Simulation summary

FePt$_2$Zn (space group P4/mmm, no. 123) was studied in r2SCAN, where its magnetic moment equals 0.93 μB/atom. SrZr$_2$Ga$_2$O (space group Pmmn, no. 59) was studied in r2SCAN, where its crystal density equals 6.26 g/cm3, its decomposition energy (negative if stable) equals 79 meV/atom, its cohesion energy equals 5.01 eV atom⁻¹ and its electronic density of states at the Fermi level N(E$_F$) equals 0.49 per eV per atom. Nb$_2$FeAl$_3$ (space group Cmcm, no. 63) was studied in r2SCAN, where its heat of formation equals -0.42 eV atom⁻¹. Within vdW-DF3-opt2, PbHfN$_2$ (space group P$\bar{3}$m1, no. 164) is found to have a volume of 16.0 A^3/atom.